LAK on r²SCAN geometries predicts that an In atom (with a share of the trapped electrons; neighbours O at 2.04, 2.19 and 2.22 Å; nearest metal Ga at 2.63 Å; 2.53 Å from the defect) at an O vacancy holding one H (charge -1; as H on metal; the missing O was bonded to 1 In and 3 Ga; nearest metals Ga at 2.0 Å, Ga at 2.2 Å, Ga at 2.5 Å, In at 2.5 Å and In at 2.9 Å) in InGaZnO4 (amorphous) (remark: such values missed their lab check, which had only other elements; a learned potential made the glass; metals trap two of the electrons, and in HSE06 such forms are almost never as stable as charge +1) has a ¹¹⁵In quadrupole coupling C_Q (eQV_zz/h) of -349 MHz and an EFG tensor asymmetry of 0.47.